Computed values

Calculations on trigonal In2GaAl3N6 (P3m1, #156) with DFT (PBE) (remark: without LO-TO splitting) yield a highest zone-center phonon frequency of 788 cm-1.
With PET-OMat-S (machine-learned potential), we obtain for a 2D slab of NaNbCl6 (sodium hexachloroniobate(V)) (remark: without LO-TO splitting) a highest zone-center phonon frequency of 386 cm-1.
Calculations on monoclinic TaMoN2 (C2/m, #12) with PET-MAD-S 1.6 (machine-learned potential) (remark: without LO-TO splitting) yield a highest zone-center phonon frequency of 561 cm-1.
Calculations on a 2D slab of HfTe2 (hafnium(IV) telluride) (strained +2% along both in-plane axes) with PET-OMat-S (machine-learned potential) (remark: without LO-TO splitting) yield a highest zone-center phonon frequency of 163 cm-1.